Simulation summary

[GGA-PBEsol] Al2Fe3Ti (P4/mmm, No. 123), neutral Al vacancy, supercell of 24 atoms: average outward relaxation of the first-neighbor shell around the defect = -0.173 Å, max. displacement of host atoms = 0.274 Å
[GGA-PBEsol] AuInTe3Zr (P21/m, No. 11): shortest nearest-neighbor distance = 2.725 Å
[PBEsol+DMFT] Al5Co4Ti (P4/mmm, No. 123), Ga at the Co position (site 2 of 2), 1-in-16 replacement: maximum dynamically screened moment of a d shell in the paramagnetic state = 0.320 Bohr magnetons, largest instantaneous d-electron local moment = 1.663 Bohr magnetons
[GGA-PBEsol] Ca2CoO6Te (P21/c, No. 14), (010) surface plane, 8.4 Å thick: total magnetic moment per atom = 0.37 μB per atom
[GGA-PBEsol] CrN5Ti4 (R-3m, No. 166): DOS within ~0.4 eV of E_F = 0.443 states/eV per atom, spin polarisation of the electronic states near the Fermi level = 3.37 %, Voigt–Reuss–Hill shear modulus = 192.9 GPa, Young's modulus (Voigt–Reuss–Hill average) = 475.6 GPa, second-order elastic constant C11 = 557.9 GPa, second-order elastic constant C12 = 164.8 GPa
[OFR2] C2TiW (Pmm2, No. 25), Zr at the Ti position, 1-in-8 replacement: DOS within ~0.4 eV of E_F = 0.716 states/eV per atom
[GGA-PBEsol] GaIn2Mg3, (010) film, film thickness ca. 14 Å, Miller indices {110} in the underlying tetragonal lattice, Pb substitution at the outermost Ga positions: average distance from each atom to its closest neighbor = 3.013 Å, vertical distance between the top and bottom atoms = 11.64 Å, nearest-neighbour distance from a substitution site to the rest of the slab = 3.132 Å
[r²SCAN] F6Mg2Pb (P-31m, No. 162), (11-20) surface plane, 10.6 Å thick: surface formation energy = 0.64 J m⁻²
[HSE] GeMg2PtSr (I4mm, No. 107) (remark: doubtful: it includes the strain energy of another functional's geometry): ΔH_f = -0.69 eV per atom
[r²SCAN] Ga5Mn6 (P63/mmc, No. 194): DOS within ~0.4 eV of E_F = 0.648 states/eV per atom, spin polarisation of the electronic states near the Fermi level = -26.29 %, largest local magnetic moment (spin contribution) = 3.109 Bohr magnetons
[GAM] Ba5Sr4 (I4/mmm, No. 139), (100) surface plane, 21.5 Å thick: work function Φ = 2.46 eV
[r²SCAN] CdNa2O4Sn (P2/m, No. 10): lattice constant a = 5.731 Å, unit-cell edge length b = 3.220 Å, unit-cell parameter c = 5.751 Å
[BEEF-vdW] Ba3Al2GeSi, (100) film, about 11 Å thick (on the ordered crystal's own axes), with Mg for the outermost Al: work function Φ = 3.16 eV
[HISS] SnSi8C (R3m), (11-20) surface, 3.8 Å film: EA = 4.34 eV
[r²SCAN] Hf3Sb3Ti2 (P63/mcm, No. 193), neutral Hf-on-Ti antisite defect, supercell of 32 atoms: DOS within ~0.4 eV of E_F = 0.768 states/eV per atom
[HSE] yttrium orthoniobate (P2/c, No. 13), (010) surface plane, 5.4 Å thick: EA = 2.58 eV
[GGA-PBEsol] Pd5Zn4Al (P4/mmm), (110) surface, 8.6 Å film: computed energy band gap = 0.00 eV
[r²SCAN] Zn3S2Se (P31m), (10-10) surface, 17.3 Å film: surface formation energy = 0.42 J m⁻²
[HISS] Hf3IrAu2Al3 (P-62m): computed energy band gap = 0.00 eV
[HSE] HfTa2WSi2 (Fmm2): computed energy band gap = 0.00 eV
[rVV10] S7SeVW3 (P3m1, No. 156): DOS within ~0.4 eV of E_F = 0.166 states/eV per atom, spin polarisation of the electronic states near the Fermi level = -32.03 %, largest local magnetic moment (spin contribution) = 0.757 Bohr magnetons
[r2SCAN+D3(BJ)] NbPtS4 (P-3m1, No. 164), Br at the S position (next to 3 Nb), 1-in-16 replacement: lattice constant a = 3.500 Å, unit-cell parameter c = 11.13 Å, average nearest-neighbor distance at the 3-coordinate dopant site = 2.783 Å, atomic volume change ΔΩ/Ω_0 = 1.963 %
[WC] CaMgMo2O8 (P422, No. 89): ΔH_f = -2.54 eV per atom
[r²SCAN] potassium silver trifluoride (Pnma, No. 62): DOS within ~0.4 eV of E_F = 0.286 states/eV per atom
[PET-OMAD-S (machine-learned potential)] CuGa3P2Se2 (P-4m2, No. 115): ΔH_f = -0.43 eV per atom
[r²SCAN] ZrIrGa2 (Cmcm), neutral Ga-on-Ir antisite, 32-atom cell, from the pure elements (remark: doubtful): E_form = 1.02 eV
[rMS-RPBEl] IPSrZr (R3m, No. 160), (11-20) surface plane, 4.0 Å thick: EA = 2.24 eV
[PET-OMAD-S (machine-learned potential)] C4NbTa4Ti3 (P3m1, No. 156), neutral Nb vacancy, 48 atoms per supercell, pure elements as reference: E_form = 4.40 eV
[HISS] AlSnS2 (R-3m), (11-20) surface, 8.6 Å film: work function Φ = 5.66 eV
[HISS] TaCrGe, (10-10) film, about 12 Å thick (on the ordered crystal's own axes), with Zr for the outermost Ta: DOS within ~0.2 eV of E_F = 0.283 states/eV per atom, spin polarisation of the electronic states near the Fermi level = -55.44 %, largest local magnetic moment (spin contribution) = 3.047 Bohr magnetons
[r²SCAN] Ba4CaMg3Ge4 (Pm) (remark: doubtful): m_h* (harmonic average over directions) = 0.483 m₀
[r²SCAN] AlIr2Ti (I4/mmm, No. 139), Ag at the Ir position, 1-in-16 replacement: DOS within ~0.4 eV of E_F = 0.337 states/eV per atom